Simulation summary

freestanding (111)-oriented film of cubic HfO2 (P-43m, 3 cation layers thick), bare, held to its symmetry | r2SCAN+rVV10 (remark: the same calculation in HSE06 missed its lab check; keeps its phase only while its symmetry is held; the k-mesh can miss a band edge) | IP (bulk VBM, higher-vacuum-level side): 7.73 eV | bulk-based ionization potential (IP) of the surface with lower E_vac: 7.70 eV
freestanding Hf0.5Zr0.5O2 membrane with (-101) faces and 12 cation layers, derived from the monoclinic P21/c polymorph, Hf and Zr in alternate planes, bare | r2SCAN+rVV10 (remark: the same calculation in HSE06 missed its lab check; the k-mesh can miss a band edge) | average bulk-referenced IP of the two surfaces: 6.88 eV
unsupported 6-cation-layer ZrO2 (110) slab cleaved from the tetragonal P42/nmc phase, indexed on a 3.6 × 3.6 × 5.2 Å cell, with 1 × (O replaced by NH) on each face per 26 Å² cell | one-shot HSE06 on r2SCAN+rVV10 orbitals and geometries (remark: this method missed its lab check; it may have no barrier to the lower form; sensitive to the arrangement of H; only metastable; the k-mesh can miss a band edge) | average bulk-referenced IP of the two surfaces: 7.86 eV
unsupported (112) thin film of I41/amd anatase TiO2 with a thickness of 6 metal-atom layers, at -2% biaxial strain, bare | r2SCAN+rVV10 (remark: not checked against measurements; the k-mesh can miss a band edge) | ionization energy averaged over both surfaces: 8.16 eV | E_ea averaged over the two sides: 5.46 eV | theoretical band gap (counting any surface states): 2.70 eV